Calculated properties

As2Co7O12 (No. 74)
functional: r2SCAN+U
mean on-site force constant Φ_ii of Co: 181 N/m
mean on-site force constant Φ_ii of As: 632 N/m
mean on-site force constant Φ_ii of O: 228 N/m

AgO8P2Sb (No. 147), valence-band holes
functional: r2SCAN + spin-orbit coupling
maximum power factor divided by relaxation time at 300 K: 5.9 ×10¹⁰ W/(m K² s)
maximum power factor divided by relaxation time at 600 K: 13 ×10¹⁰ W/(m K² s)
maximum power factor divided by relaxation time at 900 K: 17 ×10¹⁰ W/(m K² s)